Simulation summary

We ran rev-vdW-DF2 on the reaction AlCpI* → AlI* + (Cp)* on Al-terminated Al3Ta(110) (remark: this method puts whole depositions too far uphill; the surface itself rearranges) and found that its reaction energy with each species adsorbed separately is 0.38 eV.